Calculations on aqueous [Pt(OH)3(H2O)]⁻ (square planar, singlet) with B3LYP-D4/C-PCM with 12 explicit outer waters yield a mean Pt–O(hydroxido) bond length of 2.035 Å, an average Pt–O_w bond distance of 2.094 Å, an average number of H-bonds donated to outer-shell waters of 5 and an average number of hydrogen bonds accepted from outer-sphere water molecules of 6.